DFT results

At the HSE06 + SOC level, conduction electrons in barium lanthanum copper sulfide (BaLaCuS3) (Pnma) shows a thermopower S with 1e+18 carriers/cm³ at 900 K of -603 μV/K, a thermopower S with 1e+19 carriers/cm³ at 900 K of -405 μV/K, a thermopower S with 1e+20 carriers/cm³ at 900 K of -212 μV/K and a thermopower S with 1e+21 carriers/cm³ at 900 K of -56 μV/K. At the r2SCAN + SOC level, p-type conduction in sodium copper telluride (NaCu3Te2) (R-3m) (remark: The undoped crystal's own electrons and holes change the coefficient by 10 μV/K or more up to 10¹⁸ per cm³ at 600 K and up to 10¹⁹ at 900 K, and the second set's often at heavier doping and lower temperature too. Those values, of which some even have their sign reversed, hang on the gap, and on giving electrons and holes the same relaxation time. r2SCAN usually makes a gap too narrow. HSE06 gives these bands a gap of 0.79 eV) shows a thermopower S with 1e+18 carriers/cm³ at 900 K of -152 μV/K, a thermopower S with 1e+19 carriers/cm³ at 900 K of 269 μV/K, a thermopower S with 1e+20 carriers/cm³ at 900 K of 262 μV/K and a thermopower S with 1e+21 carriers/cm³ at 900 K of 161 μV/K. According to r2SCAN + SOC, conduction electrons in cesium palladium fluoride (Cs2PdF6) (Fm-3m) (remark: The electrons are so heavy that they may hop rather than move in bands, which the calculation assumes) has a thermopower S with 1e+18 carriers/cm³ at 900 K of -820 μV/K, a thermopower S with 1e+19 carriers/cm³ at 900 K of -622 μV/K, a thermopower S with 1e+20 carriers/cm³ at 900 K of -423 μV/K and a thermopower S with 1e+21 carriers/cm³ at 900 K of -222 μV/K. At the HSE06 + SOC level, p-type conduction in PbZrO3 (lead zirconate) (Pnma) shows a thermopower S with 1e+18 carriers/cm³ at 900 K of 720 μV/K, a thermopower S with 1e+19 carriers/cm³ at 900 K of 522 μV/K, a thermopower S with 1e+20 carriers/cm³ at 900 K of 325 μV/K and a thermopower S with 1e+21 carriers/cm³ at 900 K of 144 μV/K. According to r2SCAN + SOC, conduction electrons in GaCaSbO5 (C2/c) has a thermopower S with 1e+18 carriers/cm³ at 900 K of -506 μV/K, a thermopower S with 1e+19 carriers/cm³ at 900 K of -311 μV/K and a thermopower S with 1e+20 carriers/cm³ at 900 K of -135 μV/K. According to r2SCAN + SOC, p-type conduction in rhombohedral aluminum carbide (R-3m) has a thermopower S with 1e+18 carriers/cm³ at 900 K of 773 μV/K, a thermopower S with 1e+19 carriers/cm³ at 900 K of 575 μV/K, a thermopower S with 1e+20 carriers/cm³ at 900 K of 376 μV/K and a thermopower S with 1e+21 carriers/cm³ at 900 K of 180 μV/K. According to HSE06 + SOC, conduction electrons in ordered Mg0.4Cd0.2Zn0.4S (I-4m2) has a thermopower S with 1e+18 carriers/cm³ at 900 K of -449 μV/K, a thermopower S with 1e+19 carriers/cm³ at 900 K of -256 μV/K and a thermopower S with 1e+20 carriers/cm³ at 900 K of -93 μV/K. According to r2SCAN + SOC, electrons in LuBiO4 (P2/c) (remark: The undoped crystal's own electrons and holes change the coefficient by 10 μV/K or more up to 10¹⁸ per cm³ at 900 K, and the second set's often at heavier doping and lower temperature too. Those values hang on the gap, and on giving electrons and holes the same relaxation time. r2SCAN usually makes a gap too narrow. HSE06 gives these bands a gap of 2.06 eV) has a thermopower S with 1e+18 carriers/cm³ at 900 K of -454 μV/K, a thermopower S with 1e+19 carriers/cm³ at 900 K of -305 μV/K and a thermopower S with 1e+20 carriers/cm³ at 900 K of -135 μV/K. At the HSE06 + SOC level, p-type conduction in TlSe-type In0.5Ga0.5Se shows a thermopower S with 1e+18 carriers/cm³ at 900 K of 8 μV/K, a thermopower S with 1e+19 carriers/cm³ at 900 K of 43 μV/K, a thermopower S with 1e+20 carriers/cm³ at 900 K of 166 μV/K and a thermopower S with 1e+21 carriers/cm³ at 900 K of 57 μV/K. According to HSE06 + SOC, electrons in Li6MoN4 (P42/nmc) has a thermopower S with 1e+18 carriers/cm³ at 900 K of -772 μV/K, a thermopower S with 1e+19 carriers/cm³ at 900 K of -574 μV/K, a thermopower S with 1e+20 carriers/cm³ at 900 K of -377 μV/K and a thermopower S with 1e+21 carriers/cm³ at 900 K of -188 μV/K. According to HSE06 + SOC, p-type conduction in Al5Sb3Te3 (Pmm2) has a thermopower S with 1e+18 carriers/cm³ at 900 K of 614 μV/K, a thermopower S with 1e+19 carriers/cm³ at 900 K of 417 μV/K, a thermopower S with 1e+20 carriers/cm³ at 900 K of 222 μV/K and a thermopower S with 1e+21 carriers/cm³ at 900 K of 64 μV/K. According to r2SCAN + SOC, conduction electrons in Pb2OF2 (P42/nmc) has a thermopower S with 1e+18 carriers/cm³ at 900 K of -579 μV/K, a thermopower S with 1e+19 carriers/cm³ at 900 K of -382 μV/K, a thermopower S with 1e+20 carriers/cm³ at 900 K of -194 μV/K and a thermopower S with 1e+21 carriers/cm³ at 900 K of -62 μV/K. At the r2SCAN + SOC level, conduction electrons in MgPTe3 (C2/m) (remark: The undoped crystal's own electrons and holes change the coefficient by 10 μV/K or more up to 10¹⁸ per cm³ at 900 K, and the second set's often at heavier doping and lower temperature too. Those values hang on the gap, and on giving electrons and holes the same relaxation time. r2SCAN usually makes a gap too narrow. HSE06 gives these bands a gap of 1.44 eV) shows a thermopower S with 1e+18 carriers/cm³ at 900 K of -595 μV/K, a thermopower S with 1e+19 carriers/cm³ at 900 K of -461 μV/K, a thermopower S with 1e+20 carriers/cm³ at 900 K of -271 μV/K and a thermopower S with 1e+21 carriers/cm³ at 900 K of -110 μV/K. At the r2SCAN + SOC level, conduction electrons in strontium tantalum oxide (Sr3Ta2O8) (C2/c) shows a thermopower S with 1e+18 carriers/cm³ at 900 K of -781 μV/K, a thermopower S with 1e+19 carriers/cm³ at 900 K of -582 μV/K, a thermopower S with 1e+20 carriers/cm³ at 900 K of -384 μV/K and a thermopower S with 1e+21 carriers/cm³ at 900 K of -186 μV/K. At the HSE06 + SOC level, conduction electrons in Au7P10I (P-31m) shows a thermopower S with 1e+18 carriers/cm³ at 900 K of -384 μV/K, a thermopower S with 1e+19 carriers/cm³ at 900 K of -330 μV/K and a thermopower S with 1e+20 carriers/cm³ at 900 K of -156 μV/K. At the HSE06 + SOC level, conduction electrons in ordered Sn0.5Ge0.5O2 (Cmmm) shows a thermopower S with 1e+18 carriers/cm³ at 900 K of -454 μV/K, a thermopower S with 1e+19 carriers/cm³ at 900 K of -260 μV/K and a thermopower S with 1e+20 carriers/cm³ at 900 K of -98 μV/K. At the r2SCAN + SOC level, p-type conduction in cesium cadmium chloride (Cs3CdCl5) (I4/mcm) (remark: The holes are so heavy that they may hop rather than move in bands, which the calculation assumes) shows a thermopower S with 1e+18 carriers/cm³ at 900 K of 803 μV/K, a thermopower S with 1e+19 carriers/cm³ at 900 K of 605 μV/K, a thermopower S with 1e+20 carriers/cm³ at 900 K of 406 μV/K and a thermopower S with 1e+21 carriers/cm³ at 900 K of 204 μV/K. At the r2SCAN + SOC level, electrons in Sr4CaF10 (I4/m) shows a thermopower S with 1e+18 carriers/cm³ at 900 K of -556 μV/K, a thermopower S with 1e+19 carriers/cm³ at 900 K of -359 μV/K and a thermopower S with 1e+20 carriers/cm³ at 900 K of -174 μV/K. At the HSE06 level, p-type conduction in potassium erbium oxide (KErO2) (R-3m) shows a thermopower S with 1e+18 carriers/cm³ at 900 K of 881 μV/K, a thermopower S with 1e+19 carriers/cm³ at 900 K of 683 μV/K, a thermopower S with 1e+20 carriers/cm³ at 900 K of 485 μV/K and a thermopower S with 1e+21 carriers/cm³ at 900 K of 291 μV/K. According to HSE06 + SOC, p-type conduction in Sc3O7P (R3m) has a thermopower S with 1e+18 carriers/cm³ at 900 K of 848 μV/K, a thermopower S with 1e+19 carriers/cm³ at 900 K of 650 μV/K, a thermopower S with 1e+20 carriers/cm³ at 900 K of 451 μV/K and a thermopower S with 1e+21 carriers/cm³ at 900 K of 254 μV/K. At the HSE06 + SOC level, p-type conduction in thallium scandium selenide (TlScSe2) (R-3m) shows a thermopower S with 1e+18 carriers/cm³ at 900 K of 438 μV/K, a thermopower S with 1e+19 carriers/cm³ at 900 K of 283 μV/K and a thermopower S with 1e+20 carriers/cm³ at 900 K of 117 μV/K. According to HSE06 + SOC, conduction electrons in cadmium platinum fluoride (CdPtF6) (R-3) has a thermopower S with 1e+18 carriers/cm³ at 900 K of -809 μV/K, a thermopower S with 1e+19 carriers/cm³ at 900 K of -610 μV/K, a thermopower S with 1e+20 carriers/cm³ at 900 K of -412 μV/K and a thermopower S with 1e+21 carriers/cm³ at 900 K of -215 μV/K. According to r2SCAN + SOC, p-type conduction in triclinic strontium pyrovanadate (remark: The holes are so heavy that they may hop rather than move in bands, which the calculation assumes) has a thermopower S with 1e+18 carriers/cm³ at 900 K of 859 μV/K, a thermopower S with 1e+19 carriers/cm³ at 900 K of 660 μV/K, a thermopower S with 1e+20 carriers/cm³ at 900 K of 462 μV/K and a thermopower S with 1e+21 carriers/cm³ at 900 K of 263 μV/K. According to r2SCAN + SOC, p-type conduction in V2O5 (vanadium pentoxide) (Cmcm) (remark: The holes are so heavy that they may hop rather than move in bands, which the calculation assumes) has a thermopower S with 1e+18 carriers/cm³ at 900 K of 878 μV/K, a thermopower S with 1e+19 carriers/cm³ at 900 K of 679 μV/K, a thermopower S with 1e+20 carriers/cm³ at 900 K of 481 μV/K and a thermopower S with 1e+21 carriers/cm³ at 900 K of 282 μV/K.